Computed values

## amorphous Ga-Zn oxide (Ga:Zn = 2:1), Ga atom (bonded to 4 O; 3.06 Å from the defect) (the lower in coupling of 2 such) at interstitial H (charge +1; as a hydroxyl; nearest metals Zn at 2.3 Å, Ga at 2.4 Å, Zn at 2.6 Å, Zn at 2.8 Å and Ga at 3.1 Å)
HSE06 on r²SCAN geometries results
remark: such values missed their lab check; a learned potential made the glass
NQCC C_Q for Ga-71: 8.4 MHz

## the gas-phase ion-pair formation e⁻ + Ge(O)Me2 → Ge(O)Me⁻ + CH3⁺ + e⁻
PBE0-D3(BJ)//ωB97X-D3(BJ) results
remark: not checked against measurements
thermochemical threshold at 0 K: 10.83 eV